First-principles data

r2SCAN-D4/SMD//B3LYP-D4 run on aqueous-phase reaction between SiH2F(GeH3) and H2O2 forming SiH2F(OGeH3) and H2O, 1 M in pure H2O, no dissociation, no explicit solvent waters (remark: checked against only a few measurements) finished: reaction free energy at 25 °C = -455.1 kJ mol⁻¹
ωB97M-V/C-PCM//B3LYP-D4 run on the aqueous reaction SiF3(CH3) + NH2OH → CH4 + SiF3(ONH2), undissociated molecules at 1 mol/L in pure water, no explicit solvent (remark: checked against only a few measurements) finished: reaction free energy at 25 °C = -70.3 kJ mol⁻¹
PBE0-D3(BJ)/SMD//B3LYP-D4 run on aqueous-phase reaction between Si(OH)2(OSiH3)(CH2NH2) and H2O forming Si(OH)3(CH2NH2) and SiH3(OH), 1 M in pure H2O, no dissociation, no explicit solvent waters (remark: checked against only a few measurements) finished: reaction free energy at 25 °C = -11.6 kJ mol⁻¹
LC-ωPBE-D3(BJ)/SMD//B3LYP-D4 run on aqueous reaction [BF4]⁻ + H2O → HF + [BF3(OH)]⁻, 1 M in pure H2O, no dissociation, no explicit solvent waters (remark: ωB97M-V favors borates' fluorination far too much, to judge by measurements; the continuum hydrates HF too weakly) finished: reaction free energy at 25 °C = 48.9 kJ mol⁻¹
LC-ωPBE-D3(BJ)/SMD//B3LYP-D4 run on aqueous-phase reaction between H2O2 and GaCl2(PH2)(H2O) forming H2O and GaCl2(OPH2)(H2O), 1 M in pure H2O, no dissociation, no explicit solvent waters (remark: checked against only a few measurements) finished: reaction free energy at 25 °C = -326.7 kJ mol⁻¹
DLPNO-CCSD(T)/CBS//B3LYP-D4 plus ωB97M-V/SMD solvation run on the aqueous reaction Cl2 + Si(OH)3(SiH3) → SiCl(OH)3 + SiH3Cl, undissociated molecules at 1 mol/L in pure water, no explicit solvent (remark: checked against only a few measurements) finished: reaction free energy at 25 °C = -389.5 kJ mol⁻¹
r2SCAN-D4/SMD//B3LYP-D4 run on aqueous-phase reaction between HBr and InCl2(AsH2)(H2O) forming AsH3 and InBrCl2(H2O), 1 M in pure H2O, no dissociation, no explicit solvent waters (remark: checked against only a few measurements) finished: reaction free energy at 25 °C = -42.3 kJ mol⁻¹
ωB97M-V/SMD//B3LYP-D4 run on the aqueous reaction CH3C(O)OOH + SiH2(OH)(AsH2) → CH3COOH + SiH2(OH)(OAsH2), undissociated molecules at 1 mol/L in pure water, no explicit solvent (remark: checked against only a few measurements) finished: reaction free energy at 25 °C = -391.7 kJ mol⁻¹, electronic reaction energy ΔE = -398.3 kJ mol⁻¹